DFT results

Q: What does r2SCAN+rVV10//rev-vdW-DF2 give for N2H4* on (CH3)3CN-precovered Mo(110), 2.9 (CH3)3CN nm⁻² (1.75 nm² cell) (remark: the same calculation in rev-vdW-DF2 missed its lab check on clean surfaces)?
A: The adsorption energy E_ads (negative = bound) is -1.14 eV.

Q: What does RPBE//rev-vdW-DF2 give for SiF2 on the Co/Si-terminated (110) surface of CoSi2 (remark: the same calculation in rev-vdW-DF2 missed its lab check)?
A: The adsorption energy E_ads (negative = bound) is -1.50 eV and the formation energy relative to HF(g), SiH4(g) and H2(g) is -2.39 eV.

Q: What does rev-vdW-DF2//r2SCAN+rVV10 give for atomic S adsorbed on α-cristobalite SiO2(101) with 2.4 OSiMe3 and 2.4 OH per nm² (coverage 0.61 per nm²) (remark: not checked against measurements; distant slab atoms move, so it may depend on the cell's size; one of several forms of this termination; at best metastable, as a reacted form is lower in r2SCAN+rVV10)?
A: The adsorption energy (negative if bound) is -0.87 eV.

Q: What does r2SCAN+rVV10 give for AlCl3 adsorbed on hydroxylated monoclinic HfO2(-111), with 2.3 terminal OH, 2.3 bridging OH and 2.3 H2O per nm² (coverage 0.76 per nm², intact) (remark: not checked against measurements; counts from the monomer, though the vapour can be largely dimers; a bond of the surface opens)?
A: The adsorption energy (negative if bound) is -3.00 eV.

Q: What does rev-vdW-DF2 give for SiH3(NiPr2) on the TiN(111) surface with a full monolayer of O substituting for the next N layer (coverage 1.08 per nm², intact) (remark: not checked against measurements; an idealized termination; at best metastable, as a reacted form is lower in r2SCAN+rVV10; a bond of the surface opens)?
A: The adsorption energy (negative if bound) is -0.73 eV.

Task: estimate the r2SCAN+rVV10//rev-vdW-DF2 result for SiCl4 adspecies on the Si termination of tetragonal WSi2(112) (remark: the same calculation in rev-vdW-DF2 missed its lab check).
Answer: adsorption energy E_ads (negative = bound) -0.43 eV and formation energy relative to HCl(g), SiH4(g) and H2(g) -3.75 eV

Q: What does r2SCAN+rVV10 give for CF3 adsorbed on Si0.5Ge0.5(100)-(2×1), with one H on each dimer atom (coverage 0.82 per nm², intact) (remark: not checked against measurements; one random arrangement of the alloy; at best metastable, as a reacted form is lower in r2SCAN+rVV10; a bond of the surface opens)?
A: The adsorption energy (negative if bound) is -1.00 eV.

Q: What does rev-vdW-DF2 give for the CH3CH2OH/Ir(111) adsorption system (remark: this method missed its lab check)?
A: The adsorption energy E_ads (negative = bound) is -0.79 eV and the formation energy relative to CH4(g), H2O(g) and H2(g) is 0.88 eV.

Task: estimate the r2SCAN+rVV10 result for AlMe2Cl adsorbed on fluorinated bixbyite Y2O3(111), with 9.3 F per nm² (coverage 0.52 per nm², intact) (remark: not checked against measurements; one of several forms of this termination; counts from the monomer, though the vapour can be largely dimers).
Answer: adsorption energy (negative if bound) -2.66 eV

Task: estimate the r2SCAN+rVV10 result for TiCl4 on an a-Al2O3 surface with an OH density of 7.2 nm⁻² (coverage 0.90 per nm², intact) (remark: not checked against measurements; one small patch, and a learned potential made the glass; the surface is metastable, as it has a lower form).
Answer: adsorption energy (negative if bound) -1.60 eV

Q: What does r2SCAN+rVV10//rev-vdW-DF2 give for the CH3/Rh(111) adsorption system (remark: the same calculation in rev-vdW-DF2 missed its lab check; the slab's lower magnetic state isn't used)?
A: The adsorption energy E_ads (negative = bound) is -2.13 eV and the formation energy (reference species: CH4(g), H2(g)) is 0.21 eV.

Task: estimate the r2SCAN+rVV10 result for ZrCp(NMe2)3 adsorbed on Si(100)-(2×1), with one Cl on each dimer atom (coverage 0.85 per nm², intact) (remark: not checked against measurements; the gap nearly closes, so it's sensitive to the cell and method).
Answer: adsorption energy (negative if bound) -0.63 eV

Q: What does RPBE//rev-vdW-DF2 give for CH3CHCHC(CH3)O on the Al/Sc-terminated (111) surface of Al3Sc (remark: the same calculation in rev-vdW-DF2 missed its lab check)?
A: The adsorption energy E_ads (negative = bound) is -0.78 eV and the formation energy relative to CH4(g), H2O(g) and H2(g) is 5.18 eV.

Q: What does rev-vdW-DF2//r2SCAN+rVV10 give for H2O on GaN(10-10) with every top Ga capped by one NH2 and every top N capped by one H (coverage 1.01 per nm², intact) (remark: not checked against measurements)?
A: The adsorption energy (negative if bound) is -0.51 eV.

Task: estimate the optB88-vdW//rev-vdW-DF2 result for Al(CH3CH(CH2)CH3)2(hfac) adsorbed on Al-terminated θ-CuAl2(001) (hfac: hexafluoroacetylacetonate) (remark: the same calculation in rev-vdW-DF2 missed its lab check).
Answer: adsorption energy E_ads (negative = bound) -2.99 eV and ΔE_f (vs. Al(s), CH4(g), H2O(g), HF(g), H2(g)) 9.49 eV

Q: What does r2SCAN+rVV10//rev-vdW-DF2 give for H2O adspecies on the Si termination of Mo3Si(110) (remark: the same calculation in rev-vdW-DF2 missed its lab check)?
A: The adsorption energy E_ads (negative = bound) is -0.70 eV.